Relaxed structures from a DFT study of the As vacancy at the Ga core of the Lomer edge dislocation in GaAs (F-43m)

They can include metastable forms and reference structures, such as a clean host or a free molecule. Learned potentials proposed many of the starting structures, and made any amorphous part.

The defect in the dipole's cell (As279Ga280, charge +1), relaxed in r2SCAN:
559
Lattice="19.9079 -20.1493 -2.0116 19.9108 20.1493 1.9971 0 0 16.0337" pbc="T T T"
Ga 19.96 -18.005 -0.005
As 22.073 -16.583 -0.018
As 18.082 -16.51 -0.009
Ga 20.442 -12.251 -0.009
Ga 24.442 -12.297 -0.011
Ga 16.541 -12.13 -0.007
Ga 12.632 -11.973 -0.006
As 26.519 -10.897 -0.011
As 18.532 -10.751 -0.008
As 22.461 -10.824 -0.009
As 10.616 -10.667 -0.005
As 14.632 -10.662 -0.006
Ga 8.624 -6.678 -0.005
Ga 12.576 -6.639 -0.005
Ga 16.488 -6.55 -0.007
Ga 20.367 -6.478 -0.008
Ga 24.377 -6.475 -0.009
Ga 28.464 -6.385 -0.01
Ga 32.571 -6.385 -0.011
As 10.579 -5.326 -0.005
As 6.714 -5.23 -0.004
As 14.49 -5.202 -0.006
As 18.353 -5.034 -0.007
As 22.318 -5.031 -0.008
As 26.355 -4.98 -0.01
As 34.679 -4.982 -0.012
As 30.518 -4.86 -0.011
Ga 4.903 -1.279 -0.002
Ga 11.862 -1.141 -0.009
Ga 9.37 -0.899 -0.027
Ga 1.465 -0.783 -0.001
Ga 15.71 -0.812 -0.006
Ga 19.707 -0.743 -0.007
Ga 23.737 -0.701 -0.009
Ga 37.298 -0.708 -0.014
Ga 27.824 -0.621 -0.01
Ga 33.223 -0.622 -0.012
Ga 8.388 1.847 1.754
Ga 10.53 -3.921 1.942
As 8.708 -2.339 1.927
As 6.328 3.37 1.939
As 19.547 -19.403 1.997
Ga 22.27 -15.153 1.988
Ga 18.294 -15.091 1.996
As 24.379 -13.783 1.972
As 20.339 -13.68 1.991
As 16.478 -13.511 1.997
Ga 18.526 -9.355 1.996
Ga 22.457 -9.376 1.994
Ga 26.502 -9.404 1.993
Ga 10.615 -9.324 1.998
Ga 14.614 -9.312 1.996
As 8.603 -8.011 2.002
As 12.609 -7.988 1.994
As 16.572 -7.922 1.996
As 20.473 -7.904 1.996
As 24.466 -7.938 1.994
As 28.51 -7.883 1.994
Ga 6.856 -3.853 1.976
Ga 14.358 -3.827 1.984
Ga 18.158 -3.624 1.998
Ga 22.131 -3.6 1.996
Ga 26.22 -3.525 1.995
Ga 34.809 -3.528 1.993
Ga 30.516 -3.366 1.994
As 12.399 -2.462 1.982
As 16.106 -2.204 1.999
As 20.049 -2.149 1.997
As 24.06 -2.121 1.996
As 36.967 -2.123 1.993
As 28.222 -2.026 1.994
As 32.816 -2.024 1.993
Ga 13.104 1.934 2.005
Ga 4.098 2.085 2.022
Ga 17.206 2.102 1.999
Ga 21.207 2.145 1.996
Ga 25.139 2.205 1.995
Ga 35.927 2.208 1.99
Ga 28.799 2.683 1.993
Ga 32.266 2.684 1.993
As 10.716 3.133 1.987
As 15.033 3.483 2.003
As 19.118 3.588 1.998
As 23.08 3.638 1.996
As 26.777 3.934 1.993
As 34.288 3.937 1.992
As 30.532 4.28 1.992
Ga 8.611 7.707 1.993
Ga 12.646 7.727 2.004
Ga 16.715 7.863 2
Ga 20.708 7.898 1.997
Ga 24.601 8.007 1.994
Ga 28.515 8.173 1.993
As 10.621 9.238 2.001
As 14.638 9.267 2.002
As 18.69 9.331 1.999
As 22.615 9.396 1.995
As 26.507 9.472 1.994
Ga 20.734 13.637 1.997
Ga 24.628 13.573 1.994
Ga 16.744 13.668 1.999
As 18.8 15.106 1.998
As 22.742 15.066 1.996
As 5.006 -2.345 2.119
As 7.765 0.564 3.891
Ga 19.945 -18.001 4.002
As 22.043 -16.568 3.999
As 18.071 -16.506 4.001
Ga 20.442 -12.254 3.997
Ga 24.448 -12.315 3.986
Ga 16.541 -12.13 4.001
Ga 12.632 -11.971 4.002
As 26.515 -10.9 3.995
As 18.534 -10.752 3.999
As 22.467 -10.835 3.992
As 10.617 -10.664 4.003
As 14.633 -10.661 4
Ga 8.636 -6.66 3.999
Ga 12.562 -6.617 3.979
Ga 16.484 -6.546 3.995
Ga 20.37 -6.482 4.002
Ga 24.378 -6.478 3.999
Ga 28.464 -6.387 3.999
Ga 32.572 -6.386 3.999
As 10.576 -5.283 3.958
As 6.735 -5.204 3.994
As 14.488 -5.194 3.989
As 18.355 -5.037 4.001
As 22.319 -5.033 4
As 26.355 -4.982 3.999
As 34.682 -4.982 3.998
As 30.519 -4.861 3.998
Ga 9.383 -1.214 4.011
Ga 11.82 -1.208 4.007
Ga 1.521 -0.753 4.011
Ga 5.56 -0.786 4.012
Ga 15.686 -0.814 4.005
Ga 19.701 -0.744 4.002
Ga 23.734 -0.701 4
Ga 37.312 -0.701 3.995
Ga 27.823 -0.621 3.999
Ga 33.227 -0.621 3.996
As 13.491 0.537 4.003
As 3.664 0.692 4.011
As 17.566 0.697 4.002
As 21.595 0.744 4.001
As 25.629 0.816 4
As 35.426 0.821 3.994
As 29.286 1.344 3.997
As 31.773 1.348 3.997
Ga 10.64 4.64 4.014
Ga 6.45 4.851 3.972
Ga 14.85 4.916 4.008
Ga 18.897 5.009 4.003
Ga 22.86 5.053 4.001
Ga 26.687 5.307 3.998
Ga 34.376 5.311 3.996
Ga 30.532 5.58 3.997
As 8.599 6.197 3.997
As 12.67 6.217 4.005
As 16.808 6.415 4.006
As 20.824 6.478 4.002
As 24.672 6.632 3.999
As 28.522 6.84 3.998
As 32.539 6.843 3.996
Ga 10.614 10.74 4.006
Ga 14.637 10.751 4.007
Ga 18.676 10.768 4.006
Ga 22.609 10.785 4.001
Ga 26.516 10.815 3.998
As 16.671 12.213 4.006
As 20.657 12.231 4.007
As 24.562 12.214 4
As 12.625 12.267 4.006
Ga 22.865 16.418 4.039
Ga 18.969 16.532 4.004
As 21.05 17.978 4.012
As 19.549 -19.403 6.006
Ga 18.287 -15.087 6.007
Ga 22.256 -15.146 6.006
As 24.351 -13.754 6.005
As 20.328 -13.673 6.005
As 16.472 -13.505 6.009
Ga 18.526 -9.355 6.003
Ga 22.465 -9.39 6.004
Ga 26.501 -9.41 6.004
Ga 10.619 -9.317 6.005
Ga 14.61 -9.303 5.997
As 8.611 -8 6.004
As 12.607 -7.972 5.988
As 16.572 -7.919 6
As 20.479 -7.912 6.004
As 24.467 -7.942 6.003
As 28.509 -7.887 6.003
Ga 10.607 -4.006 6.002
Ga 6.845 -3.855 6.008
Ga 14.385 -3.848 6.004
Ga 18.166 -3.624 6.005
Ga 22.135 -3.601 6.004
Ga 26.222 -3.524 6.003
Ga 34.821 -3.524 6.001
Ga 30.52 -3.366 6.002
As 8.78 -2.489 6.01
As 12.436 -2.496 6.002
As 5.124 -2.206 6.004
As 16.117 -2.208 6.006
As 20.055 -2.15 6.005
As 24.063 -2.121 6.004
As 36.984 -2.12 5.999
As 28.224 -2.026 6.002
As 32.823 -2.024 6.001
Ga 8.198 1.923 5.972
Ga 13.066 1.913 6.008
Ga 4.052 2.098 6.017
Ga 17.192 2.099 6.006
Ga 21.201 2.145 6.005
Ga 25.136 2.205 6.004
Ga 35.922 2.21 5.999
Ga 28.797 2.683 6.002
Ga 32.263 2.685 6.001
As 10.629 3.104 6.005
As 6.244 3.455 6.004
As 15.005 3.469 6.008
As 19.108 3.585 6.006
As 23.076 3.637 6.005
As 26.775 3.934 6.002
As 34.284 3.939 6.001
As 30.529 4.281 6.002
Ga 8.604 7.705 6.008
Ga 12.638 7.715 6.013
Ga 16.713 7.862 6.011
Ga 20.707 7.898 6.007
Ga 24.603 8.008 6.004
Ga 28.517 8.175 6.001
As 10.618 9.232 6.009
As 14.632 9.261 6.011
As 18.689 9.33 6.011
As 22.615 9.395 6.005
As 26.508 9.474 6.004
Ga 20.737 13.637 6.022
Ga 24.651 13.591 5.996
Ga 16.748 13.671 6.01
As 18.806 15.109 6.012
As 22.748 15.06 6.047
Ga 19.946 -18.001 8.01
As 22.043 -16.568 8.012
As 18.071 -16.507 8.01
Ga 20.439 -12.251 8.013
Ga 24.448 -12.318 8.024
Ga 16.534 -12.12 8.011
Ga 12.633 -11.966 8.011
As 26.516 -10.901 8.012
As 22.467 -10.835 8.016
As 10.62 -10.657 8.011
As 18.531 -10.747 8.011
As 14.626 -10.645 8.01
Ga 8.636 -6.663 8.012
Ga 12.591 -6.654 8.01
Ga 16.495 -6.554 8.009
Ga 20.373 -6.482 8.007
Ga 24.38 -6.478 8.007
Ga 28.467 -6.387 8.006
Ga 32.577 -6.384 8.005
As 10.608 -5.337 8.011
As 6.725 -5.217 8.011
As 14.501 -5.209 8.01
As 18.36 -5.038 8.008
As 22.322 -5.033 8.008
As 26.357 -4.981 8.006
As 34.688 -4.98 8.004
As 30.522 -4.86 8.005
Ga 9.405 -1.212 8.009
Ga 11.838 -1.224 8.01
Ga 5.561 -0.815 8.016
Ga 15.689 -0.818 8.011
Ga 1.534 -0.739 8.017
Ga 19.701 -0.744 8.009
Ga 23.734 -0.701 8.008
Ga 37.317 -0.699 8.003
Ga 27.823 -0.622 8.006
Ga 33.229 -0.621 8.004
As 7.754 0.543 8.017
As 13.492 0.535 8.012
As 3.676 0.69 8.017
As 17.565 0.697 8.009
As 21.594 0.744 8.008
As 25.628 0.816 8.008
As 35.427 0.82 8.003
As 29.286 1.344 8.006
As 31.773 1.347 8.005
Ga 10.62 4.626 8.017
Ga 6.412 4.901 8.018
Ga 14.837 4.908 8.012
Ga 18.892 5.007 8.01
Ga 22.859 5.053 8.009
Ga 26.687 5.308 8.007
Ga 34.373 5.313 8.004
Ga 30.531 5.582 8.005
As 8.586 6.202 8.016
As 12.655 6.206 8.014
As 16.799 6.407 8.011
As 20.821 6.476 8.01
As 24.672 6.632 8.008
As 28.522 6.843 8.007
As 32.537 6.846 8.005
Ga 10.613 10.736 8.015
Ga 14.638 10.75 8.014
Ga 18.679 10.77 8.017
Ga 22.619 10.791 8.006
Ga 26.523 10.823 8.005
As 16.673 12.213 8.014
As 20.662 12.231 8.024
As 24.572 12.224 8.003
As 12.625 12.265 8.014
Ga 18.999 16.547 8.011
Ga 22.975 16.529 8.011
As 21.083 17.998 8.013
As 19.548 -19.404 10.014
Ga 22.27 -15.152 10.022
Ga 18.292 -15.088 10.014
As 24.383 -13.787 10.037
As 20.338 -13.679 10.017
As 16.476 -13.506 10.013
Ga 18.524 -9.352 10.017
Ga 22.457 -9.376 10.013
Ga 26.503 -9.405 10.014
Ga 10.619 -9.317 10.018
Ga 14.609 -9.303 10.023
As 8.61 -8.001 10.019
As 12.606 -7.973 10.033
As 16.57 -7.917 10.019
As 20.473 -7.904 10.014
As 24.466 -7.938 10.012
As 28.511 -7.884 10.011
Ga 10.608 -4.007 10.02
Ga 6.845 -3.856 10.014
Ga 14.385 -3.848 10.016
Ga 18.166 -3.625 10.012
Ga 22.135 -3.6 10.012
Ga 26.223 -3.525 10.01
Ga 34.821 -3.524 10.008
Ga 30.52 -3.366 10.009
As 8.781 -2.491 10.006
As 12.437 -2.496 10.02
As 5.124 -2.206 10.027
As 16.116 -2.208 10.015
As 20.055 -2.15 10.013
As 24.063 -2.121 10.012
As 36.985 -2.12 10.007
As 28.224 -2.026 10.01
As 32.823 -2.024 10.008
Ga 13.065 1.913 10.018
Ga 4.053 2.096 10.019
Ga 17.191 2.099 10.013
Ga 21.201 2.144 10.013
Ga 25.136 2.205 10.012
Ga 35.922 2.21 10.007
Ga 28.798 2.682 10.01
Ga 32.263 2.685 10.008
As 10.629 3.101 10.027
As 6.244 3.453 10.029
As 15.004 3.468 10.016
As 19.108 3.584 10.014
As 23.076 3.636 10.013
As 26.776 3.934 10.01
As 34.284 3.939 10.008
As 30.529 4.281 10.009
Ga 8.604 7.702 10.026
Ga 12.637 7.713 10.017
Ga 16.711 7.858 10.013
Ga 20.712 7.901 10.012
Ga 24.607 8.011 10.011
Ga 28.52 8.179 10.01
As 10.617 9.231 10.02
As 14.632 9.259 10.016
As 18.688 9.324 10.013
As 22.62 9.399 10.011
As 26.513 9.479 10.01
Ga 24.645 13.588 10.01
Ga 16.758 13.675 10.015
Ga 20.769 13.674 10.013
As 18.817 15.118 10.014
As 22.788 15.115 10.013
Ga 8.195 1.917 10.069
Ga 19.96 -18.004 12.015
As 22.074 -16.584 12.026
As 18.082 -16.509 12.017
Ga 24.441 -12.297 12.017
Ga 20.442 -12.25 12.018
Ga 16.54 -12.129 12.02
Ga 12.632 -11.971 12.02
As 26.519 -10.897 12.017
As 18.532 -10.75 12.019
As 22.461 -10.823 12.016
As 10.618 -10.664 12.02
As 14.632 -10.661 12.021
Ga 8.636 -6.661 12.025
Ga 12.564 -6.62 12.042
Ga 16.484 -6.546 12.025
Ga 20.367 -6.478 12.017
Ga 24.378 -6.475 12.015
Ga 28.465 -6.385 12.015
Ga 32.573 -6.385 12.012
As 6.734 -5.206 12.028
As 14.488 -5.194 12.031
As 18.353 -5.035 12.018
As 22.319 -5.031 12.017
As 26.356 -4.98 12.015
As 34.682 -4.981 12.011
As 30.52 -4.86 12.014
Ga 9.38 -1.214 12.003
Ga 11.818 -1.208 12.013
Ga 1.523 -0.752 12.022
Ga 5.567 -0.784 12.017
Ga 15.684 -0.813 12.016
Ga 19.7 -0.744 12.017
Ga 23.734 -0.701 12.016
Ga 37.313 -0.701 12.011
Ga 27.823 -0.622 12.014
Ga 33.227 -0.621 12.012
As 13.49 0.538 12.024
As 3.667 0.69 12.024
As 17.566 0.697 12.017
As 21.595 0.743 12.016
As 25.629 0.815 12.016
As 35.427 0.821 12.011
As 29.287 1.344 12.014
As 31.773 1.347 12.012
Ga 10.641 4.632 12.024
Ga 14.849 4.915 12.015
Ga 18.898 5.009 12.016
Ga 22.862 5.053 12.016
Ga 26.689 5.308 12.014
Ga 34.376 5.313 12.012
Ga 30.533 5.582 12.013
As 8.6 6.192 12.036
As 12.67 6.214 12.023
As 16.808 6.413 12.017
As 20.825 6.478 12.016
As 24.674 6.633 12.013
As 28.524 6.843 12.013
As 32.54 6.846 12.011
Ga 10.616 10.74 12.022
Ga 14.64 10.752 12.017
Ga 18.679 10.769 12.011
Ga 22.618 10.791 12.016
Ga 26.523 10.823 12.015
As 16.674 12.214 12.016
As 20.661 12.231 12.002
As 24.571 12.223 12.016
As 12.627 12.268 12.02
Ga 19 16.547 12.018
Ga 22.975 16.53 12.015
As 21.084 17.998 12.015
As 10.577 -5.287 12.061
Ga 6.452 4.84 12.068
As 7.765 0.564 12.151
As 5.007 -2.344 13.91
As 19.529 -19.401 14.021
Ga 18.293 -15.09 14.022
Ga 22.269 -15.144 14.02
As 24.36 -13.751 14.02
As 20.335 -13.678 14.021
As 16.478 -13.511 14.023
Ga 18.526 -9.354 14.023
Ga 22.458 -9.375 14.02
Ga 26.502 -9.403 14.019
Ga 10.615 -9.325 14.026
Ga 14.614 -9.312 14.025
As 8.604 -8.012 14.023
As 12.609 -7.988 14.028
As 16.572 -7.922 14.024
As 20.473 -7.903 14.022
As 24.466 -7.936 14.02
As 28.511 -7.883 14.019
Ga 6.852 -3.858 14.046
Ga 14.36 -3.828 14.036
Ga 18.157 -3.623 14.021
Ga 22.131 -3.599 14.02
Ga 26.22 -3.524 14.019
Ga 34.809 -3.528 14.017
Ga 30.516 -3.366 14.018
As 12.402 -2.464 14.036
As 16.106 -2.204 14.022
As 20.049 -2.149 14.022
As 24.06 -2.121 14.02
As 36.967 -2.123 14.013
As 28.222 -2.026 14.019
As 32.816 -2.024 14.017
Ga 13.098 1.941 14.02
Ga 4.105 2.09 14.011
Ga 17.206 2.103 14.019
Ga 21.207 2.145 14.02
Ga 25.14 2.205 14.02
Ga 35.928 2.209 14.014
Ga 28.8 2.683 14.018
Ga 32.266 2.684 14.016
As 10.715 3.12 14.047
As 15.034 3.482 14.02
As 19.119 3.588 14.021
As 23.081 3.638 14.02
As 26.778 3.935 14.018
As 34.288 3.938 14.016
As 30.533 4.281 14.017
Ga 8.612 7.706 14.035
Ga 12.647 7.727 14.021
Ga 16.716 7.863 14.02
Ga 20.709 7.898 14.02
Ga 24.604 8.008 14.018
Ga 28.517 8.175 14.018
As 10.622 9.237 14.026
As 14.639 9.267 14.022
As 18.692 9.331 14.019
As 22.616 9.395 14.018
As 26.508 9.474 14.017
Ga 20.737 13.636 14.005
Ga 24.65 13.589 14.023
Ga 16.749 13.671 14.021
As 18.806 15.109 14.017
As 22.747 15.06 13.978
Ga 10.537 -3.929 14.077
As 8.711 -2.356 14.078
As 6.346 3.349 14.095
Ga 8.397 1.774 14.356
As 13.54 0.576 16.027
As 3.639 0.708 16.032
As 17.581 0.703 16.026
As 21.6 0.744 16.025
As 25.63 0.816 16.025
As 35.421 0.822 16.019
As 29.287 1.345 16.022
As 31.773 1.348 16.021
Ga 10.684 4.664 16.026
Ga 6.406 4.888 16.024
Ga 14.858 4.917 16.027
Ga 18.901 5.009 16.026
Ga 22.862 5.053 16.025
Ga 26.688 5.307 16.022
Ga 34.376 5.311 16.021
Ga 30.532 5.58 16.021
As 8.599 6.192 16.031
As 12.689 6.236 16.03
As 16.814 6.417 16.027
As 20.826 6.479 16.025
As 24.674 6.633 16.023
As 28.523 6.84 16.022
As 32.54 6.843 16.021
Ga 10.617 10.742 16.03
Ga 14.638 10.752 16.028
Ga 18.677 10.768 16.025
Ga 22.609 10.785 16.022
Ga 26.516 10.815 16.022
As 16.671 12.213 16.027
As 20.657 12.231 16.02
As 24.563 12.214 16.021
As 12.627 12.269 16.029
Ga 22.866 16.418 15.986
Ga 18.97 16.532 16.025
As 21.051 17.978 16.015
